Simulation summary

1. PdF4 (Fdd2): DFT-r2SCAN density 4.84 g/cm³, energy above competing phases -102 meV/atom, cohesive energy 2.86 eV/atom
2. KBa2RuNb2O9 (P2/m): DFT-r2SCAN density 6.25 g/cm³, cohesive energy 6.01 eV/atom, states at Fermi level 0.101 per eV per atom